r²SCAN on r²SCAN+rVV10 geometries gives a surface Ru atom (bonded to 9 Ru, and to 2 C and 2 Co of the adsorbate; 0.2 Å above the adsorbate-free surface's top heavy atom) beside intact adsorbed dicobalt hexacarbonyl tert-butylacetylene on adsorbate-free Ru(0001) (surface concentration Γ = 0.63 nm⁻²) (remark: partly dissociated, with a bond stretched by over 18%) a ground-state QTAIM charge of Ru of 0.13 e and a Bader atomic charge q(Ru) in the core-hole final state, hole charge counted of -0.17 e.

r²SCAN predicts that an additional ruthenium atom in the amorphous MgAl2O4 matrix (charge state 0, averaged over cells) (remark: a learned potential made the glass; an electronic state is unsure) has a Bader charge of Ru at the highest-energy point of the migration path of -0.15 e, a total magnetisation at the diffusion saddle point of 1 μ_B, a NN distance of Ru (migration transition state, TS) of 2.02 Å and an E_strain(TS) of the amorphous host, migration of 1.75 eV.

r²SCAN on r²SCAN+rVV10 geometries predicts that a Ru atom (bonded to 6 C, and to 4 Rh of the surface) of intact adsorbed RuCp2 on adsorbate-free Rh(111) (surface concentration Γ = 1.01 nm⁻²) (remark: partly dissociated, with a bond stretched by over 18%; at best metastable, as a reacted form is lower) has a ground-state QTAIM charge of Ru of 0.49 e, a Bader atomic charge q(Ru) in the core-hole final state, hole charge counted of 0.14 e and a ΔN_Bader of the adsorbate (core-hole state minus ground state, overestimates charge transfer) of 1.14.

r²SCAN on r²SCAN+rVV10 geometries predicts that a Ru atom (bonded to 4 C, and to 2 Ru and 2 Al of the surface) of intact adsorbed (benzene)(1,3-cyclohexadiene)ruthenium on bare RuAl(110) (coverage 1.00 per nm²) (remark: partly dissociated, with a bond stretched by over 18%; at best metastable, as a reacted form is lower) has a ground-state QTAIM charge of Ru of -0.15 e, a Bader atomic charge q(Ru) in the core-hole final state, hole charge counted of -0.44 e and a ΔN_Bader of the adsorbate (core-hole state minus ground state, overestimates charge transfer) of 1.07.